Simulation summary

## amorphous TiO2 with 4.1 OH per nm², reaction O-[C3H9Si]* + MoO2Cl2 → O-MoOCl2(O[C3H9Si])* at a full inhibitor layer of (dimethylamino)trimethylsilane (bound by SiMe3(NMe2) + H* → SiC3H9* + C2H7N; 3.4 per nm²), 1.46 nm² cell
r2SCAN+rVV10 results
remark: one patch of a glass that a learned potential made
shorter of the two reacting Si-O distances at the TS: 1.86 Å
longer reacting Si-O distance at the transition state: 2.05 Å
TS bond length of the reacting Mo–O pair: 2.10 Å

## a-SiO2 slab with 4.1 surface OH per nm², reaction O-[C3H9Si]* + Hf(OtBu)4 → O-Hf(OtBu)3* + [C3H9Si]OtBu (Hf(OtBu)4 = tetrakis(tert-butoxo)hafnium) at a full inhibitor layer of (dimethylamino)trimethylsilane (bound by SiMe3(NMe2) + H* → SiC3H9* + C2H7N; 2.8 per nm²), less one molecule per cell,, 1.45 nm² surface unit cell
r2SCAN+rVV10 results
remark: one patch of a glass that a learned potential made; the slab has a lower form
shorter of the two reacting Si-O distances at the TS: 1.75 Å
longer reacting Si-O distance at the transition state: 2.16 Å
shorter of the two reacting Hf-O distances at the TS: 2.19 Å
longer reacting Hf-O distance at the transition state: 2.91 Å

## a-Al2O3 slab with 7.2 surface OH per nm², reaction O-[C3H9Si]* + MoO2Cl2 → O-MoOCl2(O[C3H9Si])* at a full inhibitor layer of (dimethylamino)trimethylsilane (bound by SiMe3(NMe2) + H* → SiC3H9* + C2H7N; 2.7 per nm²), 1.11 nm² surface unit cell
r2SCAN+rVV10 results
remark: one patch of a glass that a learned potential made; the slab has a lower form
shorter of the two reacting Si-O distances at the TS: 1.89 Å
longer reacting Si-O distance at the transition state: 2.04 Å
TS bond length of the reacting Mo–O pair: 2.03 Å